{"compound": "Cd4 S7", "space_group": "R3, No. 146", "method": "DFT (r2SCAN)", "density [g/cm³]": 4.50, "energy above competing phases [meV/atom]": 108, "cohesive energy [eV/atom]": 2.75}
{"compound": "Au1 C3 Nb4", "space_group": "P6₃/mmc, No. 194", "method": "DFT-LDA", "density [g/cm³]": 9.95, "energy above competing phases [meV/atom]": 41, "states at Fermi level [per eV per atom]": 0.49}
{"compound": "P4 Pt1 Se8 Zr8", "space_group": "R3̄m, No. 166", "method": "DFT (r2SCAN)", "density [g/cm³]": 6.20, "energy above competing phases [meV/atom]": 83, "cohesive energy [eV/atom]": 5.50, "states at Fermi level [per eV per atom]": 0.38}
{"compound": "Ir3 O14 Pb4 Ti1", "space_group": "R3̄m, No. 166", "method": "DFT (r2SCAN)", "density [g/cm³]": 10.18, "energy above competing phases [meV/atom]": 34, "cohesive energy [eV/atom]": 4.88, "states at Fermi level [per eV per atom]": 0.19}